First-principles data

formula; space group; method; theoretical E_g^dir [eV]
alpha-Cu3V2O8; P-1; DFT-HSE06; 3.32